{"formula": "NiO", "sg": "Fm-3m", "xc": "rVV10", "TO phonon at Γ [cm⁻¹]": 336, "observed": "zone-centre TO phonon = 401 cm⁻¹ (NaCl type)"}
{"formula": "rhombohedral CrBr3", "sg": "R-3", "xc": "PBEsol", "remark": "the highest polar mode's", "TO phonon at Γ [cm⁻¹]": 302}
{"formula": "AlAs", "xc": "BEEF-vdW", "TO phonon at Γ [cm⁻¹]": 346, "observed": "zone-centre TO phonon = 364 cm⁻¹ (zincblende)"}
{"formula": "ZnCr2O4", "sg": "Fd-3m", "xc": "RPBE", "remark": "the highest polar mode's", "TO phonon at Γ [cm⁻¹]": 550}